First-principles data

Cd4MnTe4Se (I-4) by r²SCAN+rVV10 → volume 33 Å³/atom
BeAsH (Pmc21) by r2SCAN → volume 13 Å³/atom
Tl(H2S)(SH) (P-1) by r²SCAN+rVV10 → volume 18 Å³/atom
EuYbSn (P63/mmc) by r2SCAN → volume 30 Å³/atom